Calculations on tetragonal Ru₂TaV in P4/mmm, tetragonal (lattice fixed to that of ZrVRu₂) with DFT (LDA) yield a total magnetic moment per atom of 0.31 Bohr magnetons per atom.
With hybrid DFT (HSE06), we obtain for tetragonal CrIr₆Ti in P4/mmm, tetragonal a total magnetic moment per atom of 0.19 Bohr magnetons per atom.
With PBEsol+SOC, we obtain for Co2FePd5 in I4/mmm a total magnetic moment per atom of 1.09 Bohr magnetons per atom.
Calculations on hexagonal Fe₃Ge₂Sn in P6/mmm, hexagonal (uniaxial strain ∥ [112̄0]: -1.5%) with BEEF-vdW yield a total magnetic moment per atom of 0.82 Bohr magnetons per atom.
Calculations on trigonal PtS₃SeV in P3m1, trigonal with rVV10 yield a total magnetic moment per atom of 0.17 Bohr magnetons per atom.
Calculations on tetragonal Au₄PtRh₄ in I4/mmm, tetragonal with hybrid DFT (HSE06) yield a total magnetic moment per atom of 0.65 Bohr magnetons per atom.
With hybrid DFT (HSE06), we obtain for Sc3Co2Ga in P4/mmm a total magnetic moment per atom of 0.23 Bohr magnetons per atom.
Calculations on rhombohedral CaF₆Re in R3̄, rhombohedral (+2% (112̄0) biaxial strain) with DFT-PBEsol yield a total magnetic moment per atom of 0.38 Bohr magnetons per atom.
Calculations on monoclinic Hf₂MoSe₈Zr in C2/m, monoclinic with hybrid DFT (HSE06) (remark: not the ground state) yield a total magnetic moment per atom of 0.17 Bohr magnetons per atom.
With DFT-PBEsol, we obtain for trigonal F₆FeLi in P312, trigonal (lattice fixed to that of LiRuF₆) a total magnetic moment per atom of 0.38 Bohr magnetons per atom.
Calculations on trigonal Fe₂O₆Sr in P3̄1m, trigonal (lattice fixed to that of SrRu₂O₆) with DFT (r2SCAN) yield a total magnetic moment per atom of 0.67 Bohr magnetons per atom.
Calculations on trigonal FeHf₂Pd₉ in P3̄m1, trigonal with DFT (r2SCAN) (remark: not the ground state) yield a total magnetic moment per atom of 0.38 Bohr magnetons per atom.
Calculations on monoclinic Br₆MgV₂ in C2/m, monoclinic (lattice fixed to that of MgV₂Cl₆) with DFT (r2SCAN) yield a total magnetic moment per atom of 0.67 Bohr magnetons per atom.
Calculations on CeTeCl in P4/nmm with DFT (r2SCAN) yield a total magnetic moment per atom of 0.33 Bohr magnetons per atom.
With r2SCAN+rVV10, we obtain for orthorhombic Fe₂HfMn₂Si₄Zr in C222, orthorhombic ([010], [001] shear strain component = +5.4%) a total magnetic moment per atom of 0.97 Bohr magnetons per atom.
With DFT (r2SCAN), we obtain for cubic AlFeO₂Sr₆ in Fm3̄m, cubic (uniaxial strain ∥ [111]: -0.5%) (remark: doubtful: the cell isn't fully relaxed) a total magnetic moment per atom of 0.12 Bohr magnetons per atom.